hydroxylated (101) face of α-cristobalite SiO₂ with 4.9 OH nm⁻² present as single silanols, band of the antisymmetric Si-C stretch of CH3 bonded to Si (mixed with the rock of CH3 bonded to Si; skeletal bend at Si bonded to two C and two O; one mode per cell) at the reacting site after the step O-H* + SiMe3(OEt) → O-SiMe2(OEt)* + CH4, simulation cell of 1.6 nm²
functional: r2SCAN+rVV10
remark: the product may have lower forms
avg. bond length (stretching bonds): 1.846 Å
bond-projected interatomic force constant in Cartesian coordinates: 16.2 eV/Å²
fraction of the band's vibrational character from the assigned motion: 47 %